DFT results

We ran PBEsol on r2SCAN+rVV10 geometries on a free-standing (011) film of 8 cation layers cut from polar orthorhombic (Pca21) ZrO2 (polar axis c, with 3 H2O taken up on each face per 38 Å² cell) (remark: not checked against measurements) and found that its ΔE_bulk of the parent phase relative to the m-phase (P21/c) is 52.3 meV per cation.
We ran r2SCAN+rVV10 on a free-standing (100) film of 8 cation layers cut from tetragonal (P42/nmc) Hf0.5Zr0.5O2 (indexed on a 3.6 × 3.6 × 5.2 Å cell, Hf and Zr in alternate planes, with 1 × (O replaced by NH) on each face per 37 Å² cell) (remark: not checked against measurements) and found that its ΔE_bulk of the parent phase relative to the m-phase (P21/c) is 94.5 meV per cation.
We ran r2SCAN on r2SCAN+rVV10 geometries on an unsupported 4-cation-layer HfO2 (100) slab cleaved from the tetragonal P42/nmc phase (indexed on a 3.6 × 3.6 × 5.2 Å cell, bare) (remark: not checked against measurements) and found that its ΔE_bulk of the parent phase relative to the m-phase (P21/c) is 147.5 meV per cation.